Computed values

Calculations on the (Ga_Sb + Te_Sb) complex in gallium antimonide GaSb (charge -1, atom: Sb with 4 Ga at 2.64 to 2.69 Å, 4.3 Å from the defect) with HSE06 ΔSCF on r²SCAN geometries (remark: such values missed their lab check, which had only other elements; one k-point can split like atoms by about 0.3 eV) yield a core-level Sb 3d binding-energy shift (relative to the perfect crystal) of -0.32 eV.